Calculated properties

monoclinic Nb2W2SSe7 (Pm, No. 6) was studied in PBE+D3(BJ), where its atomic volume equals 20 Å3/atom.